{"formula": "rhombohedral Co-Pt-Al compound Co₃PtAl₄", "sg": "R3, no. 146", "xc": "HSE06 hybrid DFT", "density of states within about 0.4 eV of the Fermi level [states/eV per atom]": 0.169, "spin polarisation near the Fermi level [%]": 25.31, "largest spin moment on one atom [μB]": 1.785}
{"formula": "cubic iridium aluminum boride (Ir₆Al₂B)", "sg": "Fm-3m, no. 225", "xc": "PET-MAD-S 1.6 (machine-learned potential)", "shear modulus (Hill average) [GPa]": 122.6, "Young's modulus (Hill average) [GPa]": 319.6, "elastic constant C11 [GPa]": 432.0, "elastic constant C12 [GPa]": 190.8, "elastic constant C44 [GPa]": 123.9, "Poisson's ratio (Hill average)": 0.304}
{"formula": "cubic Nb-Co-Cu compound NbCoCu₄", "sg": "F-43m, no. 216", "xc": "DFT (PBEsol)", "bulk modulus [GPa]": 199}
{"formula": "orthorhombic ordered HgS₀.₇₅Se₀.₂₅", "sg": "Pmn2₁, no. 31", "xc": "PET-OMat-S (machine-learned potential)", "volume [Å³ per atom]": 27.9}
{"formula": "tetragonal niobium vanadium fluoride (NbVF₆)", "sg": "I4/mmm, no. 139", "xc": "r2SCAN meta-GGA", "bulk modulus [GPa]": 89}
{"formula": "tetragonal AgInSiSe₄", "sg": "I-4, no. 82", "xc": "PET-OMat-S (machine-learned potential)", "lowest optical phonon at the zone centre (negative if imaginary) [cm⁻¹]": 46.43, "mean lattice thermal conductivity at 300 K [W/(m K)]": 1.766, "lattice thermal conductivity across the c axis at 300 K [W/(m K)]": 1.745, "lattice thermal conductivity along the c axis at 300 K [W/(m K)]": 1.807, "mean lattice thermal conductivity at 300 K with a single isotope of each element [W/(m K)]": 1.780}
{"formula": "tetragonal V-Au compound V₃Au₂", "sg": "I4/mmm, no. 139", "xc": "r2SCAN meta-GGA", "density of states within about 0.2 eV of the Fermi level [states/eV per atom]": 0.723}
{"formula": "orthorhombic Mn-Fe-In-Ga compound MnFeInGa", "sg": "Pmmm, no. 47", "xc": "r2SCAN meta-GGA", "volume [Å³ per atom]": 15.5}
{"formula": "orthorhombic Ti-Hf compound TiHf₂", "sg": "Cmmm, no. 65", "xc": "HSE06 hybrid DFT", "lowest optical phonon at the zone centre (negative if imaginary) [cm⁻¹]": -121.1}
{"formula": "tetragonal Ir-Pd compound IrPd₃", "sg": "I4/mmm, no. 139", "xc": "PET-MAD-S 1.6 (machine-learned potential)", "formation energy [eV per atom]": 0.13}
{"formula": "monoclinic Cu₃TaSeS₂Te", "sg": "Cm, no. 8", "xc": "DFT (PBEsol)", "static dielectric constant": 7.9}
{"formula": "monoclinic potassium lanthanum titanium oxide (KLaTi₂O₆)", "sg": "C2/m, no. 12", "xc": "mBEEF", "computed smallest direct gap [eV]": 4.019}
{"formula": "rhombohedral lead manganese fluoride (PbMnF₆)", "sg": "R-3, no. 148", "case": "cell parameters taken from PbReF₆", "xc": "HSE06 hybrid DFT", "remark": "doubtful", "computed band gap [eV]": 4.29}
{"formula": "hexagonal Sc-Pt-Ga compound ScPtGa", "sg": "P-62m, no. 189", "xc": "DFT-LDA", "density of states within about 0.2 eV of the Fermi level [states/eV per atom]": 0.656}
{"formula": "trigonal Sb₃AlN₃P", "sg": "P3m1, no. 156", "xc": "DFT (PBEsol)", "lowest optical phonon at the zone centre (negative if imaginary) [cm⁻¹]": -27.50}
{"formula": "tetragonal Ti-Ag-Au compound TiAgAu", "sg": "I4mm, no. 107", "xc": "PET-OMat-S (machine-learned potential)", "remark": "without LO-TO splitting", "highest zone-center phonon [cm⁻¹]": 213}
{"formula": "rhombohedral strontium silver phosphide (SrAg₄P₂)", "sg": "R-3m, no. 166", "xc": "DFT-LDA", "formation energy [eV per atom]": -0.33}
{"formula": "rhombohedral potassium scandium telluride (KScTe₂)", "sg": "R-3m, no. 166", "xc": "SevenNet-0+D3(BJ) (machine-learned potential)", "formation energy [eV per atom]": -1.30}
{"formula": "trigonal ordered SnSSe₀.₅Te₀.₅", "sg": "P3m1, no. 156", "xc": "rVV10", "remark": "without LO-TO splitting", "highest zone-center phonon [cm⁻¹]": 287}
{"formula": "RaBi2O6", "sg": "P-31m", "xc": "PET-MAD-S 1.6 (machine-learned potential)", "bulk modulus [GPa]": 69}
{"formula": "monoclinic PbSnSSe", "sg": "P2/m, no. 10", "xc": "r2SCAN-L", "volume [Å³ per atom]": 27.2}
{"formula": "RhCo2Al4", "sg": "R-3m", "xc": "DFT (PBEsol)", "density of states within about 0.2 eV of the Fermi level [states/eV per atom]": 0.610, "shear modulus (Hill average) [GPa]": 90.64, "Young's modulus (Hill average) [GPa]": 228.9, "elastic constant C11 [GPa]": 299.3, "elastic constant C12 [GPa]": 104.7, "elastic constant C13 [GPa]": 89.33}
{"formula": "tetragonal In₅N₂As₃", "sg": "I-4m2, no. 119", "xc": "PET-OMat-S (machine-learned potential)", "bulk modulus [GPa]": 68}
{"formula": "LaCu3", "sg": "R-3m", "xc": "HSE06 hybrid DFT", "volume [Å³ per atom]": 19.2}